Simulation summary

According to r²SCAN, Ag9AlS6 in #1 has a m_e* of 0.15 m_e.

At the r²SCAN level, LaAuGa in Imm2 shows a ΔE_f of -0.9 eV atom⁻¹.